Formula; Case; Functional; Remark; Ionization energy [eV]
BiInSe2Te; ultrathin sheet; PBEsol; doubtful; 5.90
Bi2Sc2SeTe5; ultrathin sheet; optB86b-vdW; doubtful; 5.40
BSb; ultrathin sheet, under an in-plane biaxial strain of +2%; HSE06@PBE; -; 4.69
BrNSn2; ultrathin sheet, +1.6% in-plane uniaxial strain perpendicular to the shortest lattice vector, other dimensions fixed; WC; -; 5.58
Pt3SSe4Te; ultrathin sheet, uniaxial ε = +0.8% along the shortest lattice translation; PBEsol; doubtful; 5.73
Ga2SSe; ultrathin sheet; PBEsol; doubtful; 6.17
BiSbSe3; ultrathin sheet; r²SCAN; -; 5.80
MoO6W; ultrathin sheet; PBE; doubtful; 8.13
MoSSe; ultrathin sheet, under an in-plane biaxial strain of +1.5%; SCAN; -; 5.81
Br2Pb; ultrathin sheet, under an in-plane biaxial strain of +2.4%; PBEsol; -; 6.88
S3SeZr2; ultrathin sheet; PBEsol; -; 6.64
GeSc2Se2Te2; ultrathin sheet; PBE; doubtful; 5.35